Simulation summary

CdAl4As2P2S [Pm] was studied in HSE06, where its volume per atom equals 22 Å³/atom. Ti2Co2Cu2PbAl [P-4m2] (on the lattice of Ti2Co2Cu2GaAl) was studied in PBEsol, where its electronic density of states near the Fermi level (within about 0.2 eV) equals 0.579 states/eV per atom. Within MS-B86bl, rhombohedral Hf3TaC2N2 [R-3m] (remark: doubtful: the k-mesh, or the interpolation on it, may be too coarse) is found to have an electronic density of states near the Fermi level (within about 0.2 eV) of 0.271 states/eV per atom. Within r2SCAN, monoclinic Zr2CoSi2 [C2/m] (+1.5% uniaxial strain along [001]) is found to have a length of lattice vector a of 9.931 angstrom, a unit-cell parameter b of 3.854 angstrom, a c lattice constant of 9.581 angstrom, a theoretical density of 6.171 g/cm^3, a ⟨dNN⟩ of 2.470 angstrom and a shortest Co–neighbor distance in the first coordination shell of 2.251 angstrom. hexagonal Y2PbC [P6_3/mmc] (on the lattice of Y2SnC) was studied in HSE06, where its electronic density of states near the Fermi level (within about 0.2 eV) equals 0.330 states/eV per atom. monoclinic ZrPtS4 [P2/m] (+1% uniaxial strain along [001], other dimensions held) was studied in rVV10, where its CBM effective mass equals 0.44 m_0. hexagonal MnCN2 [P-6m2] (on the lattice of FeCN2) was studied in r2SCAN, where its largest single-site spin moment (m_max) equals 4.274 μ_B. monoclinic ZrTa7C4 [Pm] was studied in PBEsol, where its volume per atom equals 14 Å³/atom. monoclinic FeCoMn4 [P2_1/m] was studied in PBEsol+DMFT, where its long-time d-shell moment in the paramagnet (maximum over sites) equals 3.266 μ_B and its largest instantaneous d-shell moment m_inst equals 3.499 μ_B. PtRhNiAl3 [P4mm] (+2.4% uniaxial strain along [110], other dimensions held) was studied in HSE06, where its electronic density of states near the Fermi level (within about 0.2 eV) equals 0.247 states/eV per atom, its ΔE vs. the undeformed cell equals 6.981 meV per atom and its applied uniaxial stress (σ > 0 for tension) equals 6.919 GPa. Li4OBr2 [I4/mmm] (+1% biaxial strain in the (110) plane) was studied in r²SCAN-L, where its directional harmonic mean hole mass ⟨1/mh*⟩⁻¹ equals 2.680 m_0 and its average in-plane stress (tensile positive) equals 0.832 GPa. orthorhombic Sc3RhNi2Ge3 [Amm2] (+6.75% shear strain between [001] and [010]) was studied in PBEsol, where its electronic density of states near the Fermi level (within about 0.2 eV) equals 0.509 states/eV per atom, its ΔE vs. the undeformed cell equals 17.31 meV per atom and its shearing stress (τ) equals 5.269 GPa. hexagonal PdSe [P6_3mc] was studied in r²SCAN+rVV10, where its theoretical density equals 7.171 g/cm^3, its ⟨dNN⟩ equals 2.435 angstrom, its length of lattice vector a equals 3.681 angstrom, its c lattice constant equals 7.315 angstrom and its shortest Pd–X distance (X any atom) equals 2.435 angstrom. Experimentally, PdSe (P42/m) has a density of 7.8 g/cm³. triclinic Pb3AsO4F3 [P1] was studied in vdW-DF-C09 (remark: doubtful: it includes the strain energy of another functional's geometry), where its E_f equals -1.7 eV/atom. tetragonal Mg2Pt9Ni [P4/mmm] was studied in r²SCAN+rVV10, where its volume per atom equals 15 Å³/atom. Within BEEF-vdW, hexagonal UPt2Sn [P6_3/mmc] is found to have an electronic density of states near the Fermi level (within about 0.2 eV) of 1.330 states/eV per atom, a spin polarization near EF of 45.26 % and a largest single-site spin moment (m_max) of 2.155 μ_B. Within r²SCAN+SOC, Lu2ZnGe2 [Immm] is found to have a volume per atom of 20 Å³/atom. Within PET-OMAD-S (machine-learned potential), rhombohedral HgAl4Sb4Te [R3m] is found to have a VRH shear modulus G of 24.47 GPa, a Young's modulus (Voigt–Reuss–Hill average) of 63.03 GPa, a C11 of 86.52 GPa, a C12 of 32.08 GPa, a C13 of 28.50 GPa and a C33 of 95.22 GPa. Pt2PdMn3 [P3m1] was studied in PBEsol (remark: not the ground state), where its lowest zone-centre optic mode frequency (negative when imaginary) equals 49.80 cm^-1. monoclinic La2Si2O7 [C2/m] (on the lattice of Gd2Si2O7) was studied in r2SCAN, where its computed minimum direct band gap equals 5.481 eV. tetragonal MnFeNi4Ga2 [P4/mmm] (+3% uniaxial strain along [001], other dimensions held) was studied in PBEsol (remark: doubtful), where its ΔE vs. the undeformed cell equals 7.114 meV per atom. triclinic C26H12F6N2S4 [P-1] was studied in TASK (remark: doubtful), where its CBM effective mass equals 6.86 m_0. K2FeSe2 [Ibam] was studied in TASK, where its net magnetization equals 0.8 μB per atom. Within PET-OMat-S (machine-learned potential), RhCo3P [Pm-3m] is found to have a bulk modulus K of 137 GPa.